Calculated properties

[r2SCAN+rVV10//rev-vdW-DF2] the reaction CHCHCHCC* + O* → CCHCHCC* + OH* on Ru(10-11) (remark: not checked against measurements): ΔrE for separately adsorbed species = 0.31 eV
[r2SCAN+rVV10] otherwise clean Si0.5Ge0.5(001)-(2×1) coherently strained to Si (−2.0% strain), reaction SiH2CH3* → SiH(CH3)* + H* (decomposition of an adsorbed fragment; the group's H moves to a surface Si atom that is three or more bonds from its site, and its Si atom bonds to a surface Ge atom that is two bonds from its site) at the two atoms of one dimer (Si-SiH2CH3 and Si-H), lateral cell area of 2.36 nm² (remark: not checked against measurements; one random arrangement of the alloy): ΔE to the best-site product found = -0.69 eV